Computed values

| crystal | space group | case | functional | remark | volume [Å³ per atom] |
|---|---|---|---|---|---|
| Y₆PbGe₃Si₄ | #1 | -4.5% (001) biaxial strain | DFT-r2SCAN | - | 21.0 |
| LaLuV2O8 | I-4m2 | -0.8% biaxial strain in the (100) plane | DFT-r2SCAN | - | 13.8 |
| CsPbInBr₅Cl | #1 | under an applied pressure of 3 GPa | DFT-r2SCAN | - | 30.0 |
| lithium mercury thallium selenide LiHg₂TlSe₄ | #121 | - | SevenNet-0+D3(BJ) (machine-learned potential) | - | 27.9 |
| iron bismuth oxide FeBi₃O₇ | #20 | - | rMS-RPBEl | not the ground state | 14.0 |
| NbPtPb intermetallic | #189 | - | PET-OMAD-S (machine-learned potential) | - | 18.7 |
| Ba2SrSn2O7 | I4/mmm | at 10 GPa | DFT-r2SCAN | - | 14.2 |
| Ti2Rh2Co2ZnAl | P4mm | - | MACE-MPA-0 (machine-learned potential) | - | 13.3 |
| NbWS₃Se | #156 | - | rVV10 | - | 20.0 |
| Ni₄Sn₃Bi intermetallic | #8 | - | WC | - | 17.3 |
| titanium aluminum oxide Ti₆Al₂O | #164 | - | DFT (LDA) | - | 14.2 |
| calcium nickel sulfide Ca₄NiS₆ | #167 | - | SCAN+rVV10 | - | 20.7 |
| cesium barium phosphide CsBaP | #216 | - | SCAN+rVV10 | - | 41.1 |
| In₄B₂Sb₃As₃ | #115 | - | DFT-r2SCAN | - | 25.8 |
| NbCu₂ intermetallic | #227 | - | DFT-PBEsol | - | 13.3 |
| Ta₂Ir₅Mn intermetallic | #38 | - | PET-OMat-S (machine-learned potential) | - | 14.9 |
| CFN | #59 | - | PET-MAD-S 1.6+D3(BJ) (machine-learned potential) | doubtful: it relaxed to a cell whose proportions differ from the given one's by over 8% | 17.4 |
| nickel telluride Ni₂Te₃ | #148 | - | r2SCAN+rVV10 | - | 20.9 |
| ordered NiS₀.₅Se₀.₅ | #115 | - | DFT-PBEsol | - | 16.7 |
| gold tantalum telluride Au₃TaTe₄ | #111 | +2% (001) biaxial strain | DFT-PBEsol | - | 27.8 |
| Y₃Te₂S₂ | #12 | - | OFR2 | - | 28.9 |
| MoCu3 | Pm-3n | - | EAM (force field) | - | 13.5 |
| CoCu intermetallic | #164 | - | EAM (force field) | - | 11.7 |
| strontium lead telluride SrPb₅Te₆ | #12 | +1.5% (001) biaxial strain | DFT-r2SCAN | - | 36.0 |